Simulation summary

* rhombohedral bismuth(0001)/orthorhombic silver sulfate (001): r²SCAN+rVV10 with HSE06 band edges (remark: this method failed a lab check: a barrier's change between two metals on one substrate) barrier height Φ_Bn 1.16 eV, barrier height Φ_Bp 2.00 eV
* tantalum nitride on top of boron phosphide (110): r²SCAN with HSE06 band edges (remark: this method failed a lab check: a barrier's change between two contacts on one III–V crystal; this method failed a lab check: a barrier's change between two nitrides or other such compounds on Si or Ge) barrier height Φ_Bn 1.58 eV, barrier height Φ_Bp 0.37 eV
* titanium carbide on top of AlGaN₂(0001̄): r²SCAN with HSE06 band edges (remark: this method failed its lab check) barrier height Φ_Bn 0.98 eV, barrier height Φ_Bp 3.21 eV
* gallium nitride channel with an amorphous Al₀.₇P₀.₃O₁.₈ dielectric: r²SCAN with hybrid band edges (remark: a learned potential made the glass; this method failed a lab check: barrier for electrons) conduction band offset E_c(Al₀.₇P₀.₃O₁.₈) − E_c(GaN) 3.316 eV
* monolayer SnS on Td-MoTe2: r²SCAN+rVV10 with HSE06 band edges (remark: this method failed a lab check: a barrier's change between two contacts, against spectra) barrier height Φ_Bn 1.587 eV, barrier height Φ_Bp 0.551 eV
* monolayer arsenene on Rh(100): r²SCAN+rVV10 with HSE06 band edges (remark: the sheet didn't stay whole; this method failed a lab check: a barrier's change between two contacts, against spectra) barrier height Φ_Bn 0.961 eV, barrier height Φ_Bp 1.144 eV
* Mg_Ga substitutional defect at the interface between Au(001) and GaAs(001), 2D concentration of 1.56×10¹⁴ atoms per cm²: r2SCAN meta-GGA (remark: an idealized interface; this method failed its lab check on Si and Ge) Φ_Bn 0.75 eV, barrier height for hole injection from the contact 0.21 eV
* NbPd₃ on top of diamond(001): r²SCAN with HSE06 band edges (remark: this method failed its lab check) barrier height Φ_Bn 4.04 eV, barrier height Φ_Bp 1.26 eV
* nickel monosilicide on top of silicon(001), with B segregation: r²SCAN with HSE06 band edges (remark: this method failed its lab check) barrier height Φ_Bn 0.68 eV, barrier height Φ_Bp 0.44 eV
* ScNiSi on top of 4H-SiC(0001̄): r²SCAN with HSE06 band edges (remark: this method failed its lab check) barrier height Φ_Bn 1.37 eV, barrier height Φ_Bp 1.77 eV
* tantalum carbide on top of AlGaN₂(101̄0): r²SCAN with HSE06 band edges (remark: this method failed its lab check) barrier height Φ_Bn 1.80 eV, barrier height Φ_Bp 2.39 eV
* copper on top of diamond(001): r²SCAN with HSE06 band edges (remark: this method failed its lab check) barrier height Φ_Bn 4.17 eV, barrier height Φ_Bp 1.13 eV; vs observed: Cu on C (diamond): Schottky barrier for holes = 1.5 eV (film, (100) face, 298 to 973 K, B-doped about 1e17 cm-3, I-V thermionic emission fit)